Within r2SCAN+rVV10, MoOF4 adsorbed on a full inhibitor layer of acetic acid (bound by AcOH → C2H3O2* + ½ H2; 5.6 per nm²) on clean (100) surface of TiN (in-plane cell area 1.78 nm²) (remark: its electronic state is in doubt; the adsorbed precursor is ionized, so this holds only at about one per cell) is found to have a shortest distance from the molecule's F to an inhibitor's H of 2.29 Å, a height of the precursor's Mo above the undisturbed layer's top heavy atom of 2.4 Å and a net Bader charge of the adsorbed molecule of -0.72 e.